cubic Na3AgO [Pm-3m]
functional: HSE06
calculated smallest direct gap: 1.17 eV
calculated E_gap with SO coupling: 0.49 eV
density: 3.22 g/cm3
energy relative to the most stable decomposition products: 117 meV per atom

LuAlTeS2 [P-3m1], (0001) surface
functional: r²SCAN+rVV10
remark: about 2.3 eV more on a face of like energy
depth of the valence band maximum below the vacuum level in semilocal DFT: 5.16 eV
electron affinity (semilocal DFT): 3.06 eV

tetragonal Ti5Pd25Te8 [I4/m], (001) face
functional: r2SCAN
r²SCAN adsorption energy E_ads of molecularly adsorbed H2S: -0.17 eV

orthorhombic ordered SnSe1.5S0.5 [Pmmn]
functional: HSE06
calculated bandgap: 1.1 eV

brannerite-type ThTi2O6, O vacancy (V_O)
functional: the study of a defect in HSE06 (with r²SCAN's lattice and size correction)
donor level below the CBM (HSE06): 0.85 eV
ionisation energy of the defect's deepest level with respect to the nearer band edge (HSE06): 0.92 eV

cubic ordered Mg0.75Zn0.25O [I-43m]
functional: r2SCAN
calculated bandgap: 4.2 eV

CsTi4AsO2Te2 [P4/mmm]
functional: r2SCAN
formation energy per atom: -1.7 eV atom⁻¹

orthorhombic CuHgPS4 [Pna2_1]
functional: r2SCAN
volume: 21 Å3/atom

cubic Cs2AgScCl6 [Fm-3m]
functional: DD-RSH-CAM with spin-orbit coupling
calculated bandgap: 7.2 eV

rhombohedral KBa6CaBi3Te3 [R3]
functional: r²SCAN+rVV10
formation energy per atom: -1.5 eV atom⁻¹

rhombohedral Na2Sn(OH)6 [R-3], (10-11) face
functional: r2SCAN
surface energy γ: 0.3 J m⁻²

orthorhombic Cu3Ta4O12 [Immm]
functional: HSE06
calculated bandgap: 0.4 eV